Simulation summary

| formula | space group | case | functional | remark | result |
|---|---|---|---|---|---|
| ordered Hf0.375Ti0.625Si | Pm | Al dopant on a Si site (site 7 of 8), 12.5% Al doping | PBEsol | - | near-Fermi-level density of states (DOS, window half-width ≈ 0.4 eV) 0.413 states/eV per atom |
| ScRh6Ga5 | C2/m | neutral Sc-on-Rh antisite (next to 7 Ga, 6 Rh and 1 Sc), 36-atom cell | PBEsol | - | near-Fermi-level density of states (DOS, window half-width ≈ 0.4 eV) 0.406 states/eV per atom |
| Nb14ZnSn | P4/mmm | W substituting for Nb (site 1 of 5), 1 in 28 | r2SCAN | - | near-Fermi-level density of states (DOS, window half-width ≈ 0.4 eV) 0.988 states/eV per atom |
| WSi4C5 | R3m | - | mBEEF | - | near-Fermi-level density of states (DOS, window half-width ≈ 0.4 eV) 0.238 states/eV per atom |
| A15 AuTa3 | Pm-3n | Pt dopant on a Ta site, 1 out of 24 | HSE06 | - | near-Fermi-level density of states (DOS, window half-width ≈ 0.4 eV) 0.767 states/eV per atom |
| Ta5Mo4 | P-3m1 | Hf substituting for Ta (site 3 of 3), 1 in 20 | LDA | - | near-Fermi-level density of states (DOS, window half-width ≈ 0.4 eV) 0.818 states/eV per atom |
| RuMoNb6 | I4/mmm | - | r2SCAN | - | near-Fermi-level density of states (DOS, window half-width ≈ 0.4 eV) 0.690 states/eV per atom |
| Pd3PtCa2Si4 | P-4m2 | neutral Ca on the Pd site (4-fold site), 40-atom host supercell | SCAN+rVV10 | - | near-Fermi-level density of states (DOS, window half-width ≈ 0.4 eV) 0.401 states/eV per atom |
| GaPd2Mn | P4/mmm | neutral Ga-site vacancy, 32-atom host supercell | PBEsol | - | near-Fermi-level density of states (DOS, window half-width ≈ 0.4 eV) 0.435 states/eV per atom; spin polarization near EF -50.19 %; total magnetic moment per cell 35.06 μB; highest spin magnetic moment among all atomic sites 3.976 μB |
| Cu2CaO3 | Pmmn | Pb dopant on a Cu site, 1 out of 16 | r2SCAN+SOC | - | near-Fermi-level density of states (DOS, window half-width ≈ 0.4 eV) 0.284 states/eV per atom |
| Zr3Ag3S8 | R-3m | Sn substituting for Zr, 1 in 6 | r2SCAN | doubtful: the cells may differ in a second way, such as a distortion that only some of them made, so their differences needn't come from the stated change | near-Fermi-level density of states (DOS, window half-width ≈ 0.4 eV) 0.221 states/eV per atom |
| NiV | Pnma | Ti dopant on a vanadium site (10-fold site), 1 out of 16 | r2SCAN | - | near-Fermi-level density of states (DOS, window half-width ≈ 0.4 eV) 0.944 states/eV per atom |
| Mo3NbSe4Te4 | P3m1 | Fe dopant on a Mo site (next to 6 Te), 8.33% Fe doping | rVV10 | - | near-Fermi-level density of states (DOS, window half-width ≈ 0.4 eV) 0.354 states/eV per atom; spin polarization near EF 15.19 %; highest spin magnetic moment among all atomic sites 1.767 μB |
| Mg3CaBa2 | P4/mmm | Hf dopant on a Ca site, 1 out of 4 | HSE06 | - | near-Fermi-level density of states (DOS, window half-width ≈ 0.4 eV) 0.789 states/eV per atom |
| MoTiSiC3 | P3m1 | - | r2SCAN+rVV10+SOC | - | near-Fermi-level density of states (DOS, window half-width ≈ 0.4 eV) 0.222 states/eV per atom |
| TiMo5IrAg | Pmm2 | - | r2SCAN+rVV10+SOC | - | near-Fermi-level density of states (DOS, window half-width ≈ 0.4 eV) 0.923 states/eV per atom |
| Ni2CuSn | P4/mmm | - | PBEsol | - | near-Fermi-level density of states (DOS, window half-width ≈ 0.4 eV) 0.516 states/eV per atom |
| corundum-type titanium(III) oxide | - | - | LDA | - | near-Fermi-level density of states (DOS, window half-width ≈ 0.4 eV) 0.585 states/eV per atom |
| In2AuLa3Mg3 | P31m | Hg dopant on an In site, 1 out of 12 | PBEsol | - | near-Fermi-level density of states (DOS, window half-width ≈ 0.4 eV) 0.852 states/eV per atom |
| Y3IrNi2Al3 | P31m | - | HSEsol | - | near-Fermi-level density of states (DOS, window half-width ≈ 0.4 eV) 0.611 states/eV per atom |
| RhZnSn | F-43m | neutral Rh-on-Zn antisite, 24-atom cell | HSE06 | - | near-Fermi-level density of states (DOS, window half-width ≈ 0.4 eV) 0.438 states/eV per atom |
| ZnRuMn2N | P4/mmm | In dopant on a Zn site, 1 out of 8 | HSE06 | - | near-Fermi-level density of states (DOS, window half-width ≈ 0.4 eV) 0.315 states/eV per atom; spin polarization near EF -17.19 %; total magnetic moment per cell 4.37 μB; highest spin magnetic moment among all atomic sites 3.706 μB |
| Al3Pt3ZrHf2 | Amm2 | - | HISS+SOC | doubtful: the cells may differ in a second way, such as a distortion that only some of them made, so their differences needn't come from the stated change | near-Fermi-level density of states (DOS, window half-width ≈ 0.4 eV) 0.440 states/eV per atom |
| GaRh2Hf | P4/mmm | neutral interstitial N atom, 32-atom host supercell | r2SCAN+SOC | - | near-Fermi-level density of states (DOS, window half-width ≈ 0.4 eV) 0.380 states/eV per atom |
| SnGa5Ba5 | P-6m2 | - | PBEsol | doubtful | near-Fermi-level density of states (DOS, window half-width ≈ 0.4 eV) 0.415 states/eV per atom |
| NbW3S6Se2 | Imm2 | Mo substituting for W (next to 6 S), 1 in 6 | rVV10 | - | near-Fermi-level density of states (DOS, window half-width ≈ 0.4 eV) 0.310 states/eV per atom |
| WV | Pm-3m | - | MGGAC | - | near-Fermi-level density of states (DOS, window half-width ≈ 0.4 eV) 0.891 states/eV per atom |
| 2H-niobium disulfide | - | Ir dopant on a Nb site, 1 out of 8 | GFN1-xTB (tight binding) | doubtful: it relaxed to a cell whose proportions differ from the given one's by over 8% | near-Fermi-level density of states (DOS, window half-width ≈ 0.4 eV) 0.704 states/eV per atom |
| Co3Ru3MoW | P-6m2 | Ni dopant on a Ru site, 1 out of 9 | PBEsol | - | near-Fermi-level density of states (DOS, window half-width ≈ 0.4 eV) 0.884 states/eV per atom |
| Ta2WMoP4 | P-6m2 | - | HSE06 | - | near-Fermi-level density of states (DOS, window half-width ≈ 0.4 eV) 0.359 states/eV per atom |
| Ag3Au12Cr | P4/mmm | - | LDA | - | near-Fermi-level density of states (DOS, window half-width ≈ 0.4 eV) 0.352 states/eV per atom; spin polarization near EF 8.68 %; highest spin magnetic moment among all atomic sites 3.608 μB |
| Ag5Au6Ge | Immm | - | SG4 | - | near-Fermi-level density of states (DOS, window half-width ≈ 0.4 eV) 0.307 states/eV per atom |